Calculations on the band of the Si-O stretch of OH bonded to Si (mixed with the motion of the slab's own bonds; the higher in wavenumber of 2 such; 5 modes per cell) on α-quartz SiO2(10-10) with 7.6 vicinal silanols per nm² (1.3 nm² supercell) with rev-vdW-DF2 yield an average bond length for the stretching mode of 1.630 Å. Calculations on the band of the antisymmetric C-H stretch of CH3 bonded to Si (6 modes per cell) at the reacting site after the step O-H* + SiMe3(NMe2) → O-SiMe3* + HNMe2 on 4H-SiC(0001), with one OH on each top Si atom (1.0 nm² cell) with r2SCAN+rVV10 (remark: an idealized termination; the product may have lower forms) yield an average bond length for the stretching mode of 1.093 Å and a longitudinal interatomic force constant (Cartesian IFC) of the bond of 30.3 eV/Å². Calculations on the band of the Si-Ge stretch of GeH3 bonded to Si (mixed with the motion of the slab's own bonds; one mode per cell) at the reacting site after the step GeH4(g) → GeH3* + H* (at the two atoms of one dimer (bare Si and bare Si)) on clean Si0.25Ge0.75(001)-2×1 (2.5 nm² supercell) with rev-vdW-DF2 (remark: the product may have lower forms) yield an average bond length for the stretching mode of 2.385 Å. With PBEsol, we obtain for the band of the N-H stretch of NH bonded to two Si (2 modes per cell) on a-Si3N4 with NH2 and NH surface densities of 4.3 and 4.3 nm⁻² (1.2 nm² supercell) (remark: one small patch, and a learned potential made the glass) an average bond length for the stretching mode of 1.021 Å. Calculations on the band of the Ge-H stretch of GeH bonded to three Si (one mode per cell) at the reacting site after the step AsH3(g) → AsH2* + H* (at neighbouring atoms of two dimers in one row (bare Ge and bare Ge)) on clean Si(001)-(2×1) surface (2.4 nm² supercell) with r2SCAN+rVV10 (remark: the product may have lower forms) yield an average bond length for the stretching mode of 1.534 Å and a longitudinal interatomic force constant (Cartesian IFC) of the bond of 15.5 eV/Å². Calculations on the band of the Ge-H stretch of GeH bonded to three Si (one mode per cell) at the reacting site after the step Si-H* + MoO2Cl2 → Si-MoO2Cl* + HCl on Si0.5Ge0.5(100)-(2×1):H (one H bonded to each dimer atom) (1.2 nm² supercell) with r2SCAN+rVV10 (remark: one random arrangement of the alloy; the product may have lower forms) yield an average bond length for the stretching mode of 1.536 Å and a longitudinal interatomic force constant (Cartesian IFC) of the bond of 15.3 eV/Å². Calculations on the band of the symmetric C-H stretch of CH3 bonded to O (3 modes per cell) at the reacting site after the step O-H* + Hf(OMe)4 → O-Hf(OMe)3* + MeOH on hydroxylated monoclinic HfO2(-111), with 2.3 terminal OH and 2.3 bridging OH per nm² (1.3 nm² cell) with PBEsol (remark: the product may have lower forms) yield an average bond length for the stretching mode of 1.106 Å. Calculations on the band of the Si-H stretch of SiH2 bonded to C and Ge (2 modes per cell) at the reacting site after the step SiH3CH3(g) → SiH2CH3* + H* (at two bonded surface atoms (bare Ge and bare Ge)) on Ge(110) surface with all other sites capped by H (1.4 nm² supercell) with PBEsol (remark: the product may have lower forms) yield an average bond length for the stretching mode of 1.501 Å.